formula  space group  system  method  result
GaAs  I$\bar{4}$m2  $\mathrm{Ge_{As}}$, +1% equibiaxial strain parallel to (001), Ge doping level 12.5%  DFT (PBE)  lattice constant a 4.119 Å; lattice parameter c 5.724 Å; mean distance between the dopant and its 4 nearest neighbours 2.472 Å; per-atom volume change ΔV/V$_0$ 0.091 %
CoCuSn2  P-3m1  Zn substituting for Co, 25% Zn  DFT (r2SCAN)  lattice constant a 4.058 Å; lattice parameter c 5.067 Å; mean distance between the dopant and its 8 nearest neighbours 2.694 Å; per-atom volume change ΔV/V$_0$ 2.954 %